Simulation summary

compound & case & method & remark & quadrupole coupling C_Q of ⁶⁷Zn [MHz] \\
\hline
amorphous InGaZnO$_4$ generated with a cooling rate of 270 K/ps & Zn atom (bonded to 4 O at 1.90 to 2.17 Å), non-defective cell, melt-quench realization 7 & LAK on r²SCAN geometries & such values missed their lab check; a learned potential made the glass & 31.7 \\